DFT results

compound, system, functional, remark, "core-level Cl 2p3/2 binding energy (from the vacuum level of the adsorbate-free surface, calibrated to one measured line) [eV]"
bare anatase TiO2(101), "Cl atom (bonded to Al, and to Ti of the surface) of intact adsorbed AlMe2Cl, coverage 0.86 per nm²", PBEsol ΔSCF on r2SCAN+rVV10 geometries, "its lab check passed, but had no case like this", 203.99
"HfO2(-111) (monoclinic, hydroxylated, 2.3 terminal OH + 2.3 bridging OH + 2.3 H2O per nm²)", "Cl atom (bonded to Hf of the surface; accepting an H bond from O; Cl-surface Hf 2.60 Å) of reacted Si2Cl6 (split into Cl4Si2 (on O) and 2 × Cl (on Hf)), coverage 0.76 per nm²", r2SCAN ΔSCF on r2SCAN+rVV10 geometries, "its lab check passed, but had no case like this; other products may be lower", 203.16
"hydroxylated α-Al2O3(0001), with 5.1 terminal OH and 5.1 bridging OH per nm²", "Cl atom (in BCl2; bonded to B; one of 2 alike) of reacted BCl3 (split into BCl2 (on O) and Cl (on Al)), coverage 0.73 per nm²", PBEsol ΔSCF on r2SCAN+rVV10 geometries, "its lab check passed, but had no case like this; other products may be lower", 204.83